MACE-MPA-0 (machine-learned potential) run on Fe₃Co₃Pt₂ (Pmm2, orthorhombic) finished: E_f = -0.08 eV per atom